First-principles data

HfPd4Al3 in R-3m, #166, -3% equibiaxial strain in (0001), other strain components zero
functional: MS-B86bl
electronic density of states near the Fermi level (within about 0.2 eV): 0.473 states/eV per atom